{"compound": "OH-terminated α-cristobalite SiO₂(101), 4.9 single SiOH/nm²", "system": "reaction O-Sb(OEt)2* + H2S → O-Sb(OEt)(SH)* + EtOH (co-reactant's ligand exchange; following O-H* + Sb(OEt)3 → O-Sb(OEt)2* + EtOH; the grafted Sb is bonded to one O of the surface), 1.63 nm² supercell", "method": "transition-state theory on rev-vdW-DF2//r2SCAN+rVV10", "remark": "r2SCAN+rVV10 missed its lab check on barriers", "log10 of the rate constant of crossing the barrier in s⁻¹ (from the adsorbed state, 300 °C)": 7.9, "log10 of the rate constant of crossing the barrier in s⁻¹ (from the adsorbed state, 400 °C)": 8.4}
{"compound": "ferroelectric orthorhombic hafnium dioxide", "system": "zirconium–silicon complex (Zr_Hf–Si_Hf), defect charge -1, C1 point symmetry", "method": "DFT-r2SCAN", "mean distance from Si to 3 O neighbours (for the defect's Si) [Å]": 1.692, "net spin moment [μB]": 1}